[BLYP] rhombohedral O9Sr3Y4 (space group No. 146): m_e* = 0.45 m₀